First-principles data

HSE06 hybrid DFT predicts that CaAs2O6 (Pbcn) has a computed E_gap of 5.29 eV.
r2SCAN meta-GGA gives LaSc(BO3)2 (P2_1) a compression modulus of 114 GPa.
r2SCAN meta-GGA gives HfNbO4 (I-4m2) a formation energy from the elements of -3.21 eV atom⁻¹.
r2SCAN meta-GGA gives Mg30Pt17Zn2 (P-4m2) a formation energy from the elements of -0.72 eV atom⁻¹.
r2SCAN meta-GGA predicts that La3Rh3Si2 (Pnma) has a compression modulus of 72 GPa.
r²SCAN+rVV10 gives CsGa3Te4 (P2/m) a ρ_calc of 5.01 g/cm^3, an energy above the convex hull of competing phases of 41 meV atom⁻¹ and a cohesive energy of 3.10 eV atom⁻¹.
r²SCAN+rVV10 predicts that Mo4O11 (R-3m) has a formation energy from the elements of -2.08 eV atom⁻¹. As measured, Mo4O11 (mP60, P21/c) has a formation enthalpy of -2834 kJ/mol (single crystal, 298.15 K, derived from peritectic phase equilibrium).
r2SCAN meta-GGA gives α-quartz-type GaAsO4 (P3121) a compression modulus of 38 GPa.
r2SCAN meta-GGA predicts that the (211) surface of BaLaAlTiO6 (F-43m) (remark: may be polar) has a surface energy per unit area of 2.54 J m-2.
r²SCAN+rVV10 gives rock-salt LaO (Fm-3m) a formation energy from the elements of -3.13 eV atom⁻¹.
HSE06 hybrid DFT predicts that BaTiSiO5 (C2/c) has a volume of 12.9 A^3/atom.
r²SCAN+rVV10 predicts that Na4Ag2SnCl8 (I4/mmm) has a volume of 23.1 A^3/atom.
r2SCAN meta-GGA predicts that Li6Mg6In6Te17Se (P1) has a compression modulus of 29 GPa.
r2SCAN meta-GGA gives the (1 0 0) face of CoCu4Ge (P2_1/m) a surface energy per unit area of 1.33 J m-2.
r²SCAN+rVV10 gives NaLi5Au3Sn3 (P3m1) a formation energy from the elements of -0.49 eV atom⁻¹.
HSE06+D3 predicts that 6H-SiC (P6_3mc) has a computed E_gap of 2.92 eV. When it is measured, the band gap is 3.0 eV (6H, 300 K).
r²SCAN+U predicts that the (1 0 0) face of ZnTiO3 (Imma) has an Ead of H2O on a metal(loid) cation of -1.07 eV, an Ead of NH3 on a metal(loid) cation of -1.39 eV and an adsorption energy difference (H2O minus NH3) at a metal or metalloid cation site of 0.32 eV.
r²SCANh predicts that BaPdSe (P213) has a magnetic moment of 0.00 μ_B/atom.
r²SCAN+rVV10 gives RbGdO2 (R-3m) a compression modulus of 87 GPa.
r²SCAN+D4 gives Sc4Se3SCl4 (Cmm2) a rigidity modulus of 19 GPa and a Young's modulus of 47 GPa.
r²SCAN+rVV10 gives SbP4O12 (P-1) a ρ_calc of 3.25 g/cm^3, an energy above the convex hull of competing phases of 55 meV atom⁻¹ and a cohesive energy of 5.08 eV atom⁻¹.
DFT (PBEsol) predicts that Y3NiSb3 (P4/nmm) has a compression modulus of 73 GPa.
r2SCAN meta-GGA gives the (0 0 1) face of Ti3Ta22Hg5 (P4) a surface energy per unit area of 0.86 J m-2.
the study of doping limits (r²SCAN, against HSE06's band edges) predicts that Bi3SbO8 (P-1) has a Fermi-level limit for hole doping, measured upward from the top of the valence band of 0.74 eV and an n-type dopability limit below the conduction-band minimum (CBM) of 0.22 eV.